| crystal | symmetry | theory | second-order elastic constant C46 [GPa] |
|---|---|---|---|
| MgPd8Ga2 | C2/m | r²SCAN | 15.5 |